DFT results

With r²SCAN with HSE06 band edges, we obtain for F on O's site in GeNb2O6 (Cc) (site 4a at 0.06 0.08 0.29) (remark: further charges may be stable) a number of unpaired electrons (q = +1) of 0.00 and a number of unpaired electrons (q = 0) of 1.
With r²SCAN+rVV10 with HSE06 band edges, we obtain for a fluorine substitutional on tellurium in NaKTe (No. 62) (growth conditions giving the lowest defect formation energy) a formation energy at the VBM for charge state +1 of -0.78 eV, a formation energy at the VBM for charge state 0 of 1.26 eV and a formation energy at the VBM for charge state -1 of 4.50 eV.
With r²SCAN, we obtain for a (1 1 1)-oriented Pt₂Sr₂Ge surface (No. 43) (Sr-terminated, with Ge beneath) an electron work function of 2.1 eV.
With r²SCAN with HSE06 band edges, we obtain for a cobalt substitutional on germanium in chalcopyrite BeGeP₂ a number of unpaired electrons (q = +1) of 0.00, a number of unpaired electrons (q = 0) of 1, a number of unpaired electrons (q = -1) of 2 and a number of unpaired electrons (q = -2) of 3.
Calculations on the (100) surface of Ba3As4 (Fdd2) (ending in As over As and 3 Ba, from the bulk band edges) with HSE yield an electron affinity of 2.4 eV.
Calculations on a (0 1 -1)-oriented SnAg₂BaTeSe₃ surface (No. 1) (terminated by a half layer of Ba, with Se beneath, from the bulk band edges) with HSE yield an electron affinity of 2.6 eV.
With r²SCAN, we obtain for a (0 1 -1)-oriented FeBiOTe₂ surface (No. 1) (Te-terminated, with Bi beneath and, on the other side, Te-terminated, with Fe beneath) an average surface energy of the two slab faces of 0.29 J/m2 and a directionally averaged mean tensile surface stress f of 1.0 N/m.
With r²SCAN with HSE06 band edges, we obtain for an yttrium interstitial in Y₃LuO₆ (No. 5) (remark: further charges may be stable) a (−/2−) thermodynamic transition level above the valence band edge of 5.13 eV and a (−/2−) thermodynamic transition level below the conduction band edge of 0.47 eV.
With r²SCAN+U, we obtain for a random alloy of LuCr₀.₅Ni₀.₅O₃ (No. 62) an average magnitude of the local Cr spin moment (atomic spheres) of 2.20 μB and an average magnitude of the local Ni spin moment (atomic spheres) of 1.37 μB.
Calculations on Si on Ga's site in CaGaO(BO3) (Ccc2) with DD-RSH-CAM yield a (+/−) thermodynamic transition level above the valence band edge of 7.39 eV and a (+/−) thermodynamic transition level below the conduction band edge of 0.96 eV.
With r²SCAN, we obtain for a random alloy of RhIn₀.₅Al₀.₅ (No. 221) a ΔHf of -0.8 eV/atom.
With r²SCAN, we obtain for a (0 0 1)-oriented cobalt diarsenide surface (No. 14) (As-terminated, with As and Co beneath) a displacement of surface arsenic atoms away from the middle of the slab of -0.29 Å.
Calculations on a (0001)-oriented Ba₂H₃I surface (No. 164) (terminated by a half layer of I, with Ba beneath, from the bulk band edges) with r²SCAN yield an electron affinity of 2.5 eV.
With HSE, we obtain for a (0 1 0)-oriented HgCu₂SiTeS₃ surface (No. 8) (CuS-terminated, with HgSiTeS beneath, from the bulk band edges) an electron affinity of 4.8 eV.
With r²SCAN+rVV10 with HSE06 band edges, we obtain for YSbS₃ (No. 11) a p-type Fermi-level pinning energy relative to the valence band maximum of -0.06 eV and a depth of the n-type pinning level below EC of 0.18 eV.
Calculations on the (130) surface of SiO2 (C2/m) (ending in O over Si, from the bulk band edges) with r²SCAN yield an IP of 8.6 eV. When SiO2 (amorphous) is measured, the ionisation energy is 9.4 eV.